Computed values

At the r2SCAN meta-GGA level, Cl on O's site next to interstitial H in alpha-Al2O3 in R-3c (charge 0) (remark: such values missed their lab check, which had only other elements) shows an Al 2p initial-state CLS (binding-energy scale, perfect-crystal reference) of one atom at a distance of 0.8 Å from the defect centre of -0.02 eV, an Al 2p initial-state CLS (binding-energy scale, perfect-crystal reference) of one atom at a distance of 2.5 Å from the defect centre of 0.17 eV, an Al 2p initial-state CLS (binding-energy scale, perfect-crystal reference) of one atom at a distance of 3.2 Å from the defect centre of 0.17 eV, an Al 2p initial-state CLS (binding-energy scale, perfect-crystal reference) of one atom at a distance of 3.4 Å from the defect centre of 0.04 eV and an Al 2p initial-state CLS (binding-energy scale, perfect-crystal reference) of one atom at a distance of 3.6 Å from the defect centre of 0.22 eV.